r2SCAN+rVV10 run on Nd2MnTe7 in Cmcm, wavelength: 633, thickness: 10 finished: ΔR between polarizations at 633 nm = 42 points
r2SCAN run on orthorhombic LaScO3 in Pnma finished: rigidity modulus = 86 GPa, E = 221 GPa